Calculated properties

| compound | symmetry | case | method | DOS within ~0.4 eV of EF [states/eV per atom] |
|---|---|---|---|---|
| rhombohedral Cr4V3 | R-3 | - | DFT (PBEsol) | 0.831 |
| cubic Ge3La4 | I-43d | Ge_i× center, 28-atom cell | DFT-LDA | 0.599 |
| CoO2Pt delafossite | - | Li_Co center, 1 in 7 | HSEsol | 0.203 |
| trigonal AgAl3Ti2 | P3m1 | Al_Ag× center, 24-atom cell | vdW-DF | 0.709 |